| Formula | System | Functional | Remark | Fermi level above the amorphous La2O3 VBM at which charge states +4 and +3 have equal formation energy [eV] |
|---|---|---|---|---|
| an O vacancy with added NH near the interface of amorphous La2O3 on amorphous SiO2 | 0.5 Å into the amorphous La2O3 from interface 1 | TASK | one site in one model; a metastable level in HSE06; the glass itself may hold the carrier; the passivant doesn't stay bonded at the defect; includes a wider rearrangement of the stack; an unsure charge correction; its depth differs with its charge; the same calculation in HSE06 missed its lab check | 0.45 |